Computed values

| Crystal | Symmetry | Case | Theory | Remark | Density of states within about 0.2 eV of the Fermi level [states/eV per atom] |
|---|---|---|---|---|---|
| Sc5Pd4Zn | P4/mmm | (110) surface, 9.2 Å film | optPBE-vdW | doubtful | 0.726 |